An O atom (bonded to H and C, and to Zn of the surface; donating an H bond to O) of intact adsorbed MeOH on bare amorphous InGaZnO4 (coverage 0.86 per nm²) was studied in r2SCAN ΔSCF on r2SCAN+rVV10 geometries (remark: its lab check passed, but had no case like this; one small patch, and a learned potential made the glass), where its O 1s core-electron binding energy (CEBE) from the adsorbate-free substrate's vacuum level on a scale anchored to one measured line equals 539.08 eV, its O 1s core-level shift with respect to the substrate line equals 3.05 eV, its initial-state term of ΔEB(O 1s) relative to the substrate line equals 1.56 eV and its O 1s XPS shift due to final-state effects, measured from the substrate's own peak equals 1.49 eV. The B–B complex (BC–BC) in 4H-SiC (4H polytype, charge +1, spin 1/2, on the quasi-cubic site of C and the quasi-cubic site of C, about C1 symmetry, nucleus: Si with 2 C at 1.83 to 1.84 Å and 2 B at 1.97 to 1.98 Å, 1.98 Å from the atom with the most spin) was studied in PBEsol on HSE06 geometries (remark: probably depends on the cell's size; the isotropic part lacks core polarization), where its isotropic hyperfine interaction with the ²⁹Si nucleus equals 3.86 MHz and its axial spin-dipolar term b of the ²⁹Si A-tensor (A∥ = a_iso + 2b) equals 1.02 MHz. Al(hfac)I2 adsorbed on Al-terminated θ-CuAl2(001) (hfac: hexafluoroacetylacetonate) was studied in rev-vdW-DF2 (remark: an adsorbate has partly split; some starts fell apart, so it may be short-lived), where its minimum Al(ads)-Al(surf) bond distance equals 2.70 Å, its shortest adsorbate-to-substrate I–Al bond distance equals 2.64 Å, its shortest adsorbate-to-substrate O–Al bond distance equals 1.89 Å, its shortest adsorbate-to-substrate C–Al bond distance equals 2.22 Å, its longest Al–I bond in the adsorbed species equals 3.13 Å and its longest Al–O bond in the adsorbed species equals 1.93 Å. The etch step *MoBr2 + *Br → MoBr3(g) (the Mo is an adatom, and takes Br from the terrace) on (110) surface of molybdenum carrying 3.6 Br per nm² on the terrace (1.12 nm² slab cell) was studied in r2SCAN+rVV10 (remark: other bonds change too), where its ΔZPE‡ equals -0.01 eV. Sr2Pd (space group Pnma) (r2SCAN structure, axes b < a < c) was studied in HSE06 + Boltzmann transport with a constant mean free path (remark: not checked against measurements), where its orbital contribution to the transverse MR ratio (3-axis avg., B·λ = 100 T·nm) equals 2.8 %, its orbital contribution to the transverse MR ratio (3-axis avg., B·λ = 1000 T·nm) equals 100 %, its three-axis-averaged longitudinal orbital magnetoresistance at Bλ = 100 T·nm equals 0.81 % and its three-axis-averaged longitudinal orbital magnetoresistance at Bλ = 1000 T·nm equals 13 %. A C atom (in C2H3O; bonded to O and C, and to Ru of the surface) of reacted MeCHO (split into C2H3O (on Ru) and H (on Ru)) on pristine Ru(0001) (0.99 nm⁻² coverage) was studied in RPBE ΔSCF on r2SCAN+rVV10 geometries (remark: not checked against measurements; other products may be lower), where its core-level C 1s binding-energy shift (relative to C bonded to H, O and C in gaseous MeCHO, after adding the adsorbate-free surface's work function) equals -3.87 eV. Within ωB97M-V//ωB97X-D3(BJ), the gas-phase dissociative ionization e⁻ + Mo(dmae)2 → Mo(dmae) + dmae⁺ (rearranged) + 2 e⁻ (dmae: 2-dimethylaminoethoxo) (remark: not checked against measurements; a ground state's spin is unsure) is found to have a thermochemical threshold Eth(0 K) of 9.99 eV. Within ωB97M(2) with measured sublimation enthalpies and rev-vdW-DF2's formation energy of the solid, the reaction Ir(acac)3(g) + Al(C2H5)3(g) → IrAl(s) + 3 CH2CCHCCH(g) + 3 C2H4(g) + 6 H2O(g) (acac: acetylacetonate) (remark: the same calculation in ωB97M-V missed its lab check) is found to have a reaction enthalpy ΔH at T = 298 K of 11.32 eV. A Zn atom (bonded to 4 O; 3.74 Å from the defect) at an O vacancy holding one H (charge -1; as H on metal; the missing O was bonded to 1 In and 3 Zn; nearest metals Zn at 1.5 Å, Zn at 1.8 Å, In at 2.0 Å, Zn at 2.5 Å and Zn at 3.1 Å) in amorphous ternary oxide containing indium and zinc in a mole ratio of 1 to 3 was studied in LAK on r2SCAN geometries (remark: such values missed their lab check; a learned potential made the glass; it may ionize in a larger cell; metals trap two of the electrons, and in HSE06 such forms are almost never as stable as charge +1), where its zinc-67 quadrupolar coupling C_Q equals -22.5 MHz. Within r2SCAN+rVV10, AlMe2Cl adsorbed on Ge(100)-(2×1), with one OH and one H on each dimer, and every OH on the same side of the row (adsorbed without dissociation, 0.78/nm²) (remark: not checked against measurements) is found to have an adsorption energy referenced to ½ [Me2AlCl]2 of -1.20 eV. Within PBE0-D3(BJ)//ωB97X-D3(BJ), gaseous Ta(iPr)F4 (name: tetrafluoro(isopropyl)tantalum) (remark: not checked against measurements) is found to have a vertical ionization potential of 10.31 eV, an adiabatic ionisation energy of 8.85 eV, an E(neutral) − E(anion) with both at the neutral equilibrium geometry of 0.38 eV, an AEA of 0.87 eV and an anion vertical detachment energy of 1.85 eV. Within DD-r2SCAN, a Ti atom occupying a Si lattice site (TiSi) in beta-Si₃N₄ (space group P6₃/m, no. 176) (lowest formation energy configuration for each q) (remark: not checked against measurements) is found to have a lowest eigenvalue of the elastic dipole tensor in charge state 0 (positive for lattice expansion) of 8.2 eV, a middle principal value of the elastic dipole tensor Pij at q = 0 (positive = expands the crystal) of 12.3 eV and a largest eigenvalue of the defect force-dipole tensor at charge 0 (positive when the defect expands the lattice) of 14.9 eV. acetylacetone (enol) adsorbed on fluorinated monoclinic HfO2(-111), with 18.3 F per nm² (adsorbed without dissociation, 0.76/nm²) was studied in HSE06-D3//r2SCAN+rVV10 (remark: not checked against measurements; the surface is metastable, as it has a lower form; a bond of the surface opens), where its E_slab+ads − E_slab − E_ads,free equals -1.57 eV. A Mn atom occupying a Ga lattice site (MnGa) in monoclinic Ga₂O₃ (Ga site with O coordination number 6 and average bond distance 2.00 Å, supercell moment 3 μB for charge +1, 4 μB for charge 0) was studied in DD-r2SCAN (remark: such values missed their lab check), where its reorganization energy in charge state +1, from the optimized geometry of charge state 0 equals 1.29 eV, its Huang-Rhys parameter for charge state +1, from the relaxed geometry of charge state 0 equals 24, its effective phonon energy at charge +1, +1/0 configuration coordinate equals 49 meV, its reorganization energy in charge state 0, from the optimized geometry of charge state +1 equals 1.41 eV, its Huang-Rhys parameter for charge state 0, from the relaxed geometry of charge state +1 equals 29 and its effective phonon energy at charge 0, +1/0 configuration coordinate equals 44 meV. Within r2SCAN + T-matrix and Boltzmann transport, a Ba atom occupying an Al lattice site (BaAl) in wurtzite AlN (space group P6₃mc, no. 186) (q = -1, defect density 1×10²⁰ cm⁻³, without phonon-carrier scattering, orientational average) (remark: this method missed its lab check on dopants that give free carriers; the defect's scattering is probably a little low) is found to have a lattice thermal conductivity κL at room temperature including only the force-constant perturbation of the defect of 134 W m-1 K-1. Within LDA, perovskite-type SrTiO₃ in which calcium replaces 4 of the strontium atoms in 8 formula units (one quasi-random cell, (001) film clamped to the lattice of SrVO3, space group Pm, pseudocubic axes a ≤ b, single domain at 0 K and fixed strain) (remark: the same calculation in r2SCAN+rVV10 missed its lab check; the perovskite cell's tilts and polarity may come from its cation order; for one orientation of the dopants; seems to include a switch that may be irreversible; the cell is polar, so this may be a frozen ferroelectric's response; omits the quantum motion that keeps real SrTiO3 non-polar) is found to have a cross-plane relative permittivity εr from the D–E chord between ±1 MV/cm of 326, a field-induced polarization perpendicular to the film at 1 MV/cm, for the stiffer field polarity of 5.10 μC cm⁻² and an out-of-plane energy storage density at 1 MV/cm (stiffer polarity) of 2.40 J/cm³. gaseous SiFClI2⁺ (doublet, cation of: chlorofluorodiiodosilane) was studied in ωB97X-D3(BJ), where its I–Si–I angle equals 84 deg. Within RPBE//rev-vdW-DF2, *Al(C₂H₅)₂ + *TaBr₅ → *Al(C₂H₅)₂Br + *TaBr₄ on Al-terminated Al₃Ta(110) (remark: this method puts whole depositions too far uphill) is found to have a reaction energy for separately adsorbed reactants and products of -1.35 eV. Within scalar-relativistic Hartree-Fock, a neutral F atom interacting with a neutral Mn atom in vacuum (lowest potential curve found, separated-atom asymptote set to zero) (remark: not checked against measurements) is found to have an interaction potential at an internuclear distance of 0.9 Å of 54.63 eV, an interaction potential at an internuclear distance of 1 Å of 35.47 eV, an interaction potential at an internuclear distance of 1.1 Å of 21.10 eV, an interaction potential at an internuclear distance of 1.2 Å of 11.78 eV, an interaction potential at an internuclear distance of 1.3 Å of 5.813 eV and an interaction potential at an internuclear distance of 1.4 Å of 1.673 eV. Within r2SCAN, an O vacancy–H complex near the amorphous Al₂O₃/bixbyite In₂O₃(001) interface (site in bixbyite In₂O₃, depth 7.3 Å, origin at interface 1) (remark: one site in one model; not checked against measurements) is found to have a binding energy (positive if bound) relative to interstitial H 7.3 Å into the bixbyite In2O3 (Fermi level at the CBM of bixbyite In2O3) of 0.14 eV. Within HSE06 on r2SCAN geometries, an O atom (bonded to 1 In, 1 Ga and 1 Zn at 1.77 to 2.06 Å) in In-Ga-Zn oxide (amorphous, 1:2:1 metal atomic ratio) (defect-free, melt-quenched sample 4) (remark: such values missed their lab check; a learned potential made the glass) is found to have a ¹⁷O C_Q of 4.54 MHz. Within r2SCAN with a full core hole, an O atom (neighbours Zn at 1.93 Å (which has 4 O), In at 2.09 Å (5 O), In at 2.14 Å (6 O); 2.01 Å from the defect) at an O vacancy (charge +2; the missing O was bonded to 2 In and 2 Zn; nearest metals Zn at 1.8 Å, In at 2.3 Å, Zn at 2.9 Å, In at 2.9 Å and Zn at 3.2 Å) in In-Ga-Zn oxide (amorphous, 2:1:2 metal atomic ratio) (smeared by 1 eV, energy axis anchored to the peak position measured for ZnO) (remark: such values missed their lab check; a learned potential made the glass) is found to have an oxygen K-edge XAS onset (0.25 Mb cross-section threshold) of 530.93 eV, a centroid energy of the O K-edge absorption spectrum between 528 and 548 eV of 538.30 eV, an O K-edge XAS peak position (1st of 6 peaks) of 532.0 eV, an E_peak (O K-edge XAS, 2nd of 6 peaks) of 533.9 eV, a position of the 3rd of 6 oxygen K-edge X-ray absorption peaks of 537.5 eV and an oxygen K-edge absorption peak energy (4th of 6 peaks) of 539.2 eV. the aqueous cleavage of the Si-H bond of Si(SiH3)(CH3)(OH)-H (a cluster model of silicon with carbon) by HF2⁻ (explicit solvation by 3 further H2O, 1 mol dm⁻³ etchant, by an associative mechanism) was studied in LC-ωPBE-D3(BJ)/SMD//B3LYP-D4 (remark: this method missed its lab check), where its reactant-complex free energy at 25 °C, referenced to the free reactants equals 23.4 kJ mol⁻¹, its relative Gibbs free energy of TS1 (Si-F bond forming and 2 H transfers, 25 °C, separated reactants set to zero) equals 63.2 kJ mol⁻¹, its Gibbs energy of the addition intermediate at 25 °C measured from the isolated reactants equals 47.9 kJ mol⁻¹, its Gibbs free energy ΔG at 25 °C of the second transition state, in which the Si–H bond breaks and hydrogen is transferred, referenced to infinitely separated reactants equals 69.3 kJ mol⁻¹ and its Gibbs free energy change from the separated reactants to the product complex at 25 °C equals -64.6 kJ mol⁻¹. Within r2SCAN+rVV10, wurtzite Al₀.₇₅Sc₀.₂₅N with 18.8% Be on the cation sublattice compensated by V_N on 6.25% of N sites (stress-free, Al₂₇Sc₁₂Be₉N₄₅ SQS supercell, one configuration) (remark: this method missed its lab check) is found to have a basal-plane high-frequency permittivity ε∞,11, 3 ∥ c of 4.80 and an electronic dielectric constant along [0001] of 5.05.